## Ti3PtC (Imma)
DFT-r2SCAN results
λ_dip (reflectance): 520 nm
reflectivity at the dip: 43 %

## Ba2ZnGa3Ge4 (P-4m2)
DFT-r2SCAN results
absorptive part ε2 of the interband dielectric function averaged from 800 to 2500 nm: 23

## NaGdCr₂O₈ (I-4m2)
DFT-r2SCAN results
mean Bader basin volume V_Bader of Na: 7.8 Å³
mean Bader basin volume V_Bader of Gd: 14.1 Å³
mean Bader basin volume V_Bader of Cr: 7.0 Å³
mean Bader basin volume V_Bader of O: 15.7 Å³

## InVSe3 (P21/m)
DFT-r2SCAN results
cell volume per atom: 24.1 Å3/atom

## V₄C (I4₁/amd)
DFT-r2SCAN results
interband imaginary permittivity ε″ at 0.5 eV: 75
interband imaginary permittivity ε″ at 0.75 eV: 51
interband imaginary permittivity ε″ at 1 eV: 42
interband imaginary permittivity ε″ at 1.25 eV: 37
interband imaginary permittivity ε″ at 1.5 eV: 39
interband imaginary permittivity ε″ at 2 eV: 30

## Sr₇Al₁₃ (P-3m1)
DFT-r2SCAN results
400–700 nm absorption cross section per volume of a sphere in water in the small-particle limit: 16 μm²/μm³
700–1350 nm absorption cross section per volume of a sphere in water in the small-particle limit: 5.4 μm²/μm³

## NaAg₂F₄ (I4₁/amd)
DFT-HSE06 results
theoretical energy gap for one spin direction: 4.06 eV

## Ba₂CaAlSi₂ (Ibam)
DFT-r2SCAN results
net spin moment: 0.14 μB/atom

## GaAlSn (F-43m)
DFT-r2SCAN results
density of states at the Fermi level: 0.12 per eV per atom

## NbCrFe (Imma)
DFT-r2SCAN results
Nb 4d projected DOS at the Fermi level (states/eV per Nb atom): 0.82
Cr 3d projected DOS at the Fermi level (states/eV per Cr atom): 0.86
Fe 3d projected DOS at the Fermi level (states/eV per Fe atom): 0.72

## LaCoPO (P4/nmm)
DFT-r2SCAN results
density of states at the Fermi level: 0.22 per eV per atom

## LaMgSi (Pnma)
DFT-r2SCAN results
unscreened Drude plasma energy: 2.35 eV
minimum unscreened ħω_p over polarizations: 2.10 eV
lowest plasmon energy ħω_pl: 13.00 eV
solar energy absorption of an opaque layer: 50 %
visible transmittance T_vis at a film thickness of 10 nm: 25 %
hyperbolic bandwidth: 0.00 eV

## Ni₈Zn₂Sn (C2/m)
DFT-r2SCAN results
second-order elastic constant C46: -0.9 GPa

## Cu6WSiS8 (P63mc)
r2SCAN + SOC results
band gap Eg including spin-orbit coupling (r2SCAN): 1.33 eV

## Ba₂Rh₃IrSn₄ (P-4m2)
DFT-r2SCAN results
second-order elastic constant C11: 130 GPa
second-order elastic constant C12: 66.4 GPa
second-order elastic constant C13: 79.5 GPa
second-order elastic constant C33: 111 GPa
second-order elastic constant C44: 37.8 GPa
second-order elastic constant C66: 25.8 GPa

## ordered Zr₀.₂₅Ti₀.₇₅ (Cmcm)
DFT-r2SCAN results
shortest Ti–Ti bond length: 2.94 angstrom
nearest-neighbour bond length d(Zr–Ti): 2.94 angstrom